Simulation summary

We ran LDA on B1 CaO with 4 substitutional Zn on the Ca sublattice per 16-formula-unit supercell (one SQS supercell, lattice and ions fully relaxed) (remark: not checked against measurements) and found that its formation energy from 0.75 CaO (rock salt) + 0.25 ZnO (wurtzite) is 139.0 meV per formula unit.